First-principles data

| Formula | Symmetry | Functional | Remark | net magnetic moment μ [μB/atom] |
|---|---|---|---|---|
| Sr16CaZn7P16 | P1 | HSEsol | - | 0.00 |
| A15 Nb3Ga | Pm-3n | r2SCAN | - | 0.00 |
| Be₃₁CuO₃₂ | Fmm2, #42 | r2SCAN | the magnetic order is undecided | 0.02 |
| CN₂Zr₃ | P3̄m1, #164 | r2SCAN | - | 0.00 |